Calculated properties

r²SCAN run on α-diplatinum silicide finished: heat of formation = -0.77 eV/atom [observed: formation enthalpy = -213 kJ/mol (298 K)]